Calculated properties

rVV10 predicts that a two-dimensional structure of sodium hexachloropalladate(IV) (Na2PdCl6) in R-3 (3L) has an ionization potential of 7.81 eV.
OFR2 predicts that a two-dimensional structure of Hf2PSe2 in R-3m (3L) has a density of states within about 0.2 eV of the Fermi level of 0.313 states/eV per atom.
r²SCAN gives the (100) face of Ag4Zn5 in I4/mmm (8.2 Å thin film) a work function of 4.16 eV.
r²SCAN predicts that a N atom occupying an O lattice site (N_{O}) (next to 2 Cu and 2 Mg) in MgCu2O4 in Imma (dopant: N, 12.5%) (remark: doubtful: the run may have ended in a false, metastable or unconverged electronic or spin state) has a density of states within about 0.4 eV of the Fermi level of 0.603 states/eV per atom, a spin polarisation near the Fermi level of -11.73 %, a net spin moment of the cell of 1.925 μB and a largest spin moment on one atom of 0.595 μB.